Calculated properties

crystal  space group  theory  remark  density of states within about 0.2 eV of the Fermi level [states/eV per atom]
intermetallic MgNb2Rh3  P4/mmm  DFT (LDA)  doubtful: the average over energy may be far from the value at the Fermi level itself, and can even change the other way  0.887